First-principles data

We ran DFT (r2SCAN) on rhombohedral Sn2In2Ag2Cs (No. 166) and found that its net magnetization is 0.00 μB/atom.

We ran r2SCAN+rVV10 on NaAuSb (P63mc) and found that its net magnetization is 0.00 μB/atom.

We ran DFT-PBE on orthorhombic CaCl2 (No. 62) and found that its net magnetization is 0.00 μB/atom.

When KCrSn2O6 (Pm) is calculated with r2SCAN+U (remark: the magnetic order is undecided), the net magnetization is 0.00 μB/atom.

When rhombohedral Ga2Mn3Cr3C2 (No. 166) is calculated with DFT-PBE, the net magnetization is 0.24 μB/atom.

We ran r2SCAN+U on monoclinic MnRbFr2O4 (No. 11) and found that its net magnetization is 0.00 μB/atom.

We ran DFT (r2SCAN) on Ta6CN2 (P-31m) and found that its net magnetization is 0.00 μB/atom.

When rhombohedral FeLi2O4 (No. 148) is calculated with r2SCAN+U (remark: the magnetic order is undecided), the net magnetization is 0.29 μB/atom.

We ran DFT (r2SCAN) on trigonal IrMgNaH6 (No. 156) and found that its net magnetization is 0.00 μB/atom.

We ran DFT (r2SCAN) on monoclinic InFeMgS4 (No. 11) and found that its net magnetization is 0.00 μB/atom.

When monoclinic RaN6 (No. 12) is calculated with DFT (r2SCAN), the net magnetization is 0.00 μB/atom.

We ran DFT-PBE on TaMnSi (Pnma) and found that its net magnetization is 0.63 μB/atom.

When Sc2NbNi2C5 (I4/mmm) is calculated with DFT (r2SCAN), the net magnetization is 0.00 μB/atom.

We ran r2SCAN+U on cubic VCl2 (No. 227) and found that its net magnetization is 0.00 μB/atom.

When tetragonal MoWB2 (No. 109) is calculated with DFT-PBE, the net magnetization is 0.00 μB/atom.

We ran DFT (r2SCAN) on hexagonal CuTi6Ge2 (No. 189) and found that its net magnetization is 0.00 μB/atom.